Simulation summary

At the r2SCAN+rVV10 level, the (010) surface of C12H8N2O6U (space group Cc, no. 9) (half a plane of O termination above H (out of C2OH), half a plane of C, H, C2O (out of C2OH), half a plane of O and C) shows an E − E_VBM of occupied surface states of 0.30 eV and a mean tensile surface stress (τ_11 + τ_22)/2 of 0.1 N/m.

According to r2SCAN, the (100) surface of silver pyrosulfate (space group P-1, no. 2) (O termination above O, O and 2 Ag) has an E − E_VBM of occupied surface states of 0.37 eV and a mean tensile surface stress (τ_11 + τ_22)/2 of 0.2 N/m.